Simulation summary

- LiCr(CN2)2 (C2/c): GGA-PBE maximum local moment m_max 2.38 Bohr magnetons, net magnetization 0.00 T, energy gain of the FM state over the most stable alternative spin configuration -22 meV per magnetic atom
- TiZn3Ga2 (P4/nmm): r²SCAN density 7.19 g/cm3, cohesive energy (E_coh) 2.71 eV atom⁻¹, electronic density of states at the Fermi level N(EF) 0.30 per eV per atom
- Li3Fe5S8 (P1): r²SCAN+rVV10 maximum local moment m_max 3.43 Bohr magnetons, net magnetization 0.11 T, energy gain of the FM state over the most stable alternative spin configuration -324 meV per magnetic atom
- Sr2Mn2As2O (P-4m2): r²SCAN V/N 21.6 Å3/atom